crystal & symmetry & functional & remark & formation energy from the elements [eV per atom] \\
\hline
Sr$_3$GeN$_3$ & R$\bar{3}$ & r2SCAN & - & -0.84 \\
CsRb$_7$As$_2$I$_2$ & Pm & PBEsol & - & -0.71 \\
YRuRhSn & F$\bar{4}$3m & OFR2 & doubtful: it includes the strain energy of another functional's geometry & -0.59 \\
Cs$_2$ZnCl$_2$F$_3$ & Cmmm & LDA & - & -2.35 \\